Computed values

At the PBEsol0 level, CdMoF6 in R-3 (-1.6% biaxial strain in the (0001) plane) shows a calculated energy band gap of 2.9 eV.
At the DFT-r2SCAN level, B2 Ca1 Pt6 in P6/mmm shows a DOS within ~0.2 eV of EF of 0.285 states/eV per atom.
According to DFT-HSE06, Ag1 Cu2 Ga1 Te4 in I-42m has a calculated energy band gap of 0.0 eV.
At the DFT (LDA) level, Mg1 Se1 Sn1 Te1 in P6_3mc shows a mean atomic volume of 29 Å^3/atom.
According to vdW-DF-C09, C2H8N4O3 in P21/c (at 0.5 GPa) has a CBM effective mass of 3.48 m0.
According to DFT-HSE06, Fe1 Ta2 W1 in P4/mmm (without spin polarization) has a DOS within ~0.4 eV of EF of 0.311 states/eV per atom.
According to PET-OMat-S (machine-learned potential), Ag8 Co1 in I4/mmm (remark: without LO-TO splitting) has a top zone-centre optical mode of 154 cm^-1.
According to optB88-vdW, Nb1 S1 in P-6m2 has a DOS within ~0.2 eV of EF of 0.651 states/eV per atom and a Fermi velocity averaged over the Fermi surface of 5.439 10⁵ m/s.